DFT results

Crystal & Symmetry & Theory & Bulk modulus B0 [GPa] \\
\hline
Hf2GaO & P63/mmc & DFT-HSE06 & 161 \\